Simulation summary

compound, space group, functional, result
Ca3Mg11, Immm, r2SCAN meta-GGA, free-carrier plasma frequency 4.31 eV; Fermi velocity vF (rms) 5.84 ×10⁵ m/s; resistivity–mean free path product (ρλ) 16.5 ×10⁻¹⁶ Ω m²; lowest free-carrier plasma energy 4.05 eV; max. plasma freq. 4.73 eV; resistivity scaling figure of merit ρλ for the best axis 14.3 ×10⁻¹⁶ Ω m²
Y6SbP2S3, C2/m, r2SCAN meta-GGA, CIELAB lightness L* 51; a* -2; CIE b* -13; CIELAB chroma C* 14
FeHC5O4, C2/m, r2SCAN meta-GGA, interband ε2 at 3 eV 1.0; interband ε2 at 5 eV 2.1
TaNb2VSe8, R3m, r2SCAN+rVV10, enthalpy of formation -0.9 eV atom⁻¹
Y6GeSi2Se3, C2/m, r2SCAN meta-GGA, absorption cross section per unit volume of a small sphere in water from 400 to 700 nm 16 μm²/μm³; absorption cross section per unit volume of a small sphere in water from 700 to 1350 nm 6.5 μm²/μm³
Cs6H5Br, C2/m, r2SCAN+rVV10 shifted to the HSE06 gap, zero-frequency electronic refractive index 1.68; high-frequency dielectric constant ε∞ 2.81; refractive index at a wavelength of 589 nm 1.72; birefringence Δn at long wavelengths 0.002; optical birefringence at 589 nm 0.003; Abbe number 18
La(SeO3)F, P21/c, r2SCAN meta-GGA, average La Bader charge 2.32 e; average Se Bader charge 2.09 e; average O Bader charge -1.20 e; average F Bader charge -0.80 e
Ga7Te10, R32, r2SCAN+rVV10, E(VB) − E(VB−1) 0.10 eV